- 4H-carborundum, nearest-neighbor B_Si–F_i pair, 4H polytype, charge -1, spin 1/2, on the quasi-cubic site of Si, about C1 symmetry, nucleus: C with 4 Si at 1.83 to 1.90 Å, 2.57 Å from the atom with the most spin: DFT-HSE06 (remark: this charge is never the stable one) smallest-magnitude principal value of the ¹³C hyperfine tensor 30.3 MHz, principal ¹³C hyperfine coupling constant of intermediate magnitude 30.4 MHz, largest-magnitude principal value of the ¹³C hyperfine tensor 40.4 MHz, core-polarization contribution to the ¹³C isotropic hyperfine coupling constant -2.34 MHz